formula & space group & case & functional & remark & result \\
\hline
ZrAg₂Si₂ (zirconium silver silicide) & No. 139 & - & DFT (r2SCAN) & - & shear modulus G 36 GPa; tensile modulus 100 GPa \\
La-Mg-Cu compound LaMgCu₂ & No. 194 & - & DFT (r2SCAN) & - & mean atomic volume 21 Å3/atom \\
ordered Hf₀.₅Ti₁.₅N & No. 38 & (010) slab & the study of adsorption in HSE06 (starting from r2SCAN's structures) & - & E_ads(O) from HSE06 -3.08 eV \\
FeVTe₂ (iron vanadium telluride) & No. 14 & - & r2SCAN+rVV10 & the magnetic order is undecided & maximum magnetic moment on an individual atom 2.90 Bohr magnetons; net magnetization 0.00 T \\
Au-Sn compound Au₅Sn₇ & No. 12 & - & r2SCAN+rVV10 & - & theoretical band gap E_g 0.0 eV \\
Ti₃W₂O₁₂ (titanium tungsten oxide) & No. 60 & K interstitial defect (Kᵢ) & r2SCAN, against HSE06's band edges & with a trapped carrier that spread in a larger cell & E_C − E_D 0.31 eV; deepest defect level measured from the nearest band edge 0.31 eV \\
TlCdI₃ (thallium cadmium triiodide) & No. 62 & (001) slab & HSE06, as a correction to r2SCAN & - & electron affinity χ calculated with HSE06 3.37 eV; HSE06 ionization potential of the most stable surface 6.38 eV \\
Ag2InBSe4 & I-4 & interstitial O & r2SCAN, against HSE06's band edges & - & acceptor level above the VBM 1.29 eV; deepest defect level measured from the nearest band edge 0.22 eV \\
Co-Au-Ga compound Co₁₁AuGa₂₄ & No. 139 & - & DFT (r2SCAN) & - & theoretical band gap E_g 0.0 eV \\
N₃SO₂F (fluorosulfuryl azide) & No. 9 & - & r2SCAN+rVV10 & - & mean atomic volume 14 Å3/atom \\
ordered Mg₀.₂Cd₀.₈O & No. 156 & - & a fit to the RPA's screening (on r2SCAN's bands) & - & inverse range of the dielectric screening 1.25 Å⁻¹ \\
Na2SrNb2O7 & I4/mmm & - & r2SCAN+rVV10 & - & mean atomic volume 13 Å3/atom \\
α-germanium nitride & - & Ga dopant on a Ge site (GaGe) & the study of a defect in HSE06 (with r2SCAN's lattice and size correction) & - & HSE06 donor charge transition level below the conduction band minimum 3.81 eV; HSE06 defect acceptor level above the VBM 0.80 eV; deepest defect level from the nearest band edge (HSE06) 0.80 eV \\
Ti₂CuSb₃ (titanium copper antimonide) & No. 115 & (001) slab & DFT (r2SCAN) & - & specific surface energy 0.7 J m-2 \\
Lu₂ZrO₅ (lutetium zirconium oxide) & No. 63 & (110) slab & the study of adsorption in HSE06 (starting from r2SCAN's structures) & - & E_ads(F) from HSE06 1.27 eV \\
Y3AsO6 & R-3 & - & DFT (r2SCAN) & - & crystal density 5.07 g cm⁻³; decomposition energy (negative if stable) 197 meV atom⁻¹; cohesive energy of the solid 6.30 eV/atom \\